First-principles data

We ran DFT-r2SCAN on K2FeRuO6 (space group R3m) (-1.5% [0001] uniaxial strain) and found that its N(E) within ~0.2 eV of EF is 0.162 states/eV per atom, its near-EF spin polarization is 14.66 %, its largest atomic spin magnetic moment is 1.709 μB, its ΔE vs. the undeformed cell is 0.932 meV/atom and its uniaxial stress (tension positive) is -1.119 GPa. We ran PET-OMAD-S (machine-learned potential) on B5Al2As3Sb4 (space group R3m) and found that its E_form is 0.32 eV/atom. We ran SCAN+rVV10 on Sn2GeSi (space group R-3m) and found that its N(E) within ~0.2 eV of EF is 0.129 states/eV per atom. When K2VBr6 (space group Fm-3m) ((001)-layered antiferromagnetic order) is calculated with DFT-r2SCAN, the largest atomic spin magnetic moment is 1.079 μB. When ScCu4Sn (space group F-43m) is calculated with r2SCAN-L, the calculated band gap is 0.00 eV. When Li2MoO4 (lithium orthomolybdate) (space group Fd-3m) is calculated with LAK, the CBM effective mass is 2.48 m0. We ran MS2 on Pb7Se3Te4 (space group R3m) and found that its calculated Eg (direct) is 0.624 eV. When HI3 (space group P21/m) is calculated with DFT (LDA), the lowest zone-center optical phonon frequency (negative if imaginary) is -408.9 cm^-1, the photon energy at which the absorption coefficient reaches 10 μm⁻¹ is 1.434 eV, the reflectance (589 nm) is 35.66 %, the index of refraction at 589 nm is 3.143, the imaginary refractive index (589 nm) is 1.541 and the index of refraction at 193 nm is 2.407. We ran LAK on Fe6GaIn (space group P4/mmm) (remark: doubtful: it includes the strain energy of another functional's geometry) and found that its E_form is 0.11 eV/atom. When ICl3 (iodine(III) chloride) (space group P-1) (at 0.5 gigapascals) is calculated with HSE06+D3, the calculated band gap is 2.82 eV. We ran DFT-HSE06 on Ag2FeSe2O6 (space group R-3m) (remark: not the ground state; doubtful) and found that its calculated band gap is 1.54 eV. We ran PET-MAD-S 1.6 (machine-learned potential) on CsRbH2 (space group P4/mmm) (biaxially strained by -1.2% in the (110) plane) and found that its atomic volume is 25.2 Å³ per atom.